Computed values

gas-phase elimination of atomic chlorine from ZrCl3⁺ yielding ZrCl2⁺ was studied in ωB97M-V//ωB97X-D3(BJ) (remark: not checked against measurements), where its energy of dissociation at 0 K equals 4.58 eV.